First-principles data

Zr2MoPt [Fm-3m]; LDA (remark: without LO-TO splitting); maximum zone-center phonon frequency (no LO-TO splitting): 210 cm⁻¹
Zr4Fe2Pd2Bi3Sb [C2], using the Zr4Fe2Ni2Bi3Sb cell parameters; PET-OMat-S (machine-learned potential) (remark: without LO-TO splitting); maximum zone-center phonon frequency (no LO-TO splitting): 256 cm⁻¹
kotulskite (palladium monotelluride); r2SCAN (remark: without LO-TO splitting); maximum zone-center phonon frequency (no LO-TO splitting): 167 cm⁻¹
O1-nickel(IV) oxide [P-3m1], shear strain of +4.5% between the [11-20] and [0001] directions; MACE-MPA-0+D3(BJ) (machine-learned potential) (remark: doubtful: it relaxed to a cell whose proportions differ from the given one's by over 8%; without LO-TO splitting); maximum zone-center phonon frequency (no LO-TO splitting): 602 cm⁻¹
LaAgMgGa4 [P4/mmm]; HSE12s (remark: without LO-TO splitting); maximum zone-center phonon frequency (no LO-TO splitting): 227 cm⁻¹
Ca4OS3 [Pmn21]; r2SCAN (remark: without LO-TO splitting); maximum zone-center phonon frequency (no LO-TO splitting): 380 cm⁻¹
HgBeS2 [Cm]; r2SCAN (remark: without LO-TO splitting); maximum zone-center phonon frequency (no LO-TO splitting): 548 cm⁻¹
Ta2Pd [P4/nmm], shear strain of +1.5% between the [001] and [100] directions; PBEsol (remark: without LO-TO splitting); maximum zone-center phonon frequency (no LO-TO splitting): 191 cm⁻¹